DFT results

We ran PBEsol on orthorhombic Mg3Hf3Cu3ZnIn2 in No. 44 and found that its bulk modulus B is 97 GPa. We ran MACE-MPA-0 (machine-learned potential) on TaPd5 in Cmmm (+0.8% biaxial strain in the (010) plane) (remark: without LO-TO splitting) and found that its highest phonon wavenumber at q = 0 (without LO–TO splitting) is 199 1/cm.